Calculated properties

At the PBEsol on HSE06 geometries level, a vacancy of Al next to interstitial H in wurtzite AlN (P63mc) (charge +1, spin 3/2, about Cs symmetry, nucleus: Al with 4 N at 1.87 to 1.88 Å, 1.88 Å from the atom with the most spin, mean of 2 alike, the lower in isotropic coupling's size of 2 such) (remark: a state with opposed spins is lower; the ground state is unsure; the isotropic part lacks core polarization) shows an isotropic ²⁷Al hyperfine coupling a of -8.19 MHz and an axial ²⁷Al hyperfine coupling b (A∥ = a + 2b) of 0.36 MHz.

According to HSE06, C on Al's site in α-Al2O3 (R-3c) (charge +3, spin 1, about C1 symmetry, nucleus: Al with 6 O at 1.83 to 1.99 Å, 1.88 Å from the atom with the most spin) (remark: the isotropic part lacks core polarization) has an isotropic ²⁷Al hyperfine coupling a of -12.7 MHz and an axial ²⁷Al hyperfine coupling b (A∥ = a + 2b) of 0.62 MHz.